DFT results

Ga3Se2S (No. 63), (001) facet; r2SCAN+rVV10; ionization potential 5.87 eV
AlGaSbAs (No. 160), (11-20) facet; r2SCAN+rVV10; ionization potential 5.04 eV
Ca3Li4Si2N6 (No. 12), (010) facet; r2SCAN; ionization potential 2.94 eV
RuZn2Cl6 (No. 12), (001) facet; r2SCAN+rVV10; ionization potential 5.77 eV
RuSn2SrBa3O10 (No. 36), (010) facet; r2SCAN; ionization potential 2.81 eV
Sn2MnO5 (No. 2), (01-2) facet; r2SCAN; ionization potential 5.48 eV
tribarium silicate (No. 140), (112) facet; r2SCAN; ionization potential 2.48 eV
palladium disulfide (No. 14), (100) facet; r2SCAN+rVV10; ionization potential 5.44 eV
Be5Sb2Te4 (Pnma), (100) surface; r2SCAN+rVV10; ionization potential 4.75 eV
α-lead tellurite, (001) facet; r2SCAN; ionization potential 5.65 eV
CaTe2O5 (Pbcn), (001) surface; r2SCAN; ionization potential 5.58 eV
Ti2Ra3O7 (No. 139), (001) facet; r2SCAN; ionization potential 3.03 eV
Ge2SiP4 (I-42m), (001) surface; r2SCAN; ionization potential 5.49 eV
HfSnO4 (P2/c), (111) surface; r2SCAN; ionization potential 7.20 eV
CuRb2SbSe4 (No. 82), (100) facet; r2SCAN; ionization potential 5.12 eV
SrGeN2 (I-42d), (110) surface; r2SCAN; ionization potential 4.16 eV
LuGaO3 (P63cm), (11-20) surface; r2SCAN; ionization potential 6.21 eV
Zn3Hg3Se4S2 (No. 122), (110) facet; r2SCAN+rVV10; ionization potential 5.82 eV
GaMgBO4 (No. 74), (011) facet; r2SCAN; ionization potential 5.37 eV
copper(II) nitrate (No. 36), (010) facet; r2SCAN+U; ionization potential 7.87 eV
Fe2Cr3O12 (R-3), (01-12) surface; r2SCAN+U+rVV10; ionization potential 8.40 eV
Al2ZrHfC2N2 (No. 166), (01-12) facet; r2SCAN; ionization potential 4.69 eV
V6Fe4Cu3O24 (No. 2), (001) facet; r2SCAN+U; ionization potential 7.43 eV
PtBa2H4 (No. 62), (210) facet; r2SCAN+rVV10; ionization potential 2.75 eV
sodium niobate (No. 62), (120) facet; r2SCAN; ionization potential 7.11 eV
Zn2CdMgS4 (No. 121), (102) facet; r2SCAN; ionization potential 6.42 eV
Y2CdSe4 (Imma), (110) surface; r2SCAN+rVV10; ionization potential 5.75 eV
Sn4Pd2CdCaO12 (No. 47), (021) facet; r2SCAN+rVV10; ionization potential 5.05 eV
BeSr3O4 (No. 167), (0001) facet; r2SCAN; ionization potential 3.64 eV
Ge2C3N6 (No. 167), (10-14) facet; r2SCAN; ionization potential 6.20 eV
CrGaO3 (No. 15), (100) facet; r2SCAN+U; ionization potential 6.27 eV
chalcopyrite zinc tin arsenide (No. 122), (110) facet; r2SCAN+rVV10; ionization potential 5.08 eV